Q: What does r2SCAN meta-GGA give for Ru3Ni (space group #12) (remark: without LO-TO splitting)?
A: The highest zone-center phonon is 230 cm-1.